First-principles data

monoclinic Sr4RhCl3 (P2/c, monoclinic) / HSE / computed Eg: 0.00 eV
Pt2TeSe3 (C2/m) / HSE / computed Eg: 0.37 eV
orthorhombic BaSr2WN4 (Pmn21, orthorhombic) / HSE / computed Eg: 3.10 eV
rhombohedral Ra2SbI (R-3m, rhombohedral) / r2SCAN+rVV10 / computed Eg: 1.31 eV
orthorhombic KTl2NbO4 (Pmn21, orthorhombic) / HSE / computed Eg: 2.95 eV
tetragonal BaLaBiCuO5 (P4mm, tetragonal) / HSE / computed Eg: 1.56 eV
Ba4ZnPu3O12 (P-1) / HSE / computed Eg: 2.55 eV
triclinic C13H16N2O5 (P-1, triclinic) / HSE / computed Eg: 3.45 eV
rhombohedral CsZn2InCl8 (R-3, rhombohedral) / HSE / computed Eg: 3.95 eV
triclinic BaCa2CuF8 (P-1, triclinic) / HSE / computed Eg: 5.49 eV
tetragonal Sr10MgRu4O20 (I4/m, tetragonal) / HSE / computed Eg: 1.05 eV
cubic LiBa4Pa3S12 (Im-3m, cubic) / HSE / computed Eg: 2.67 eV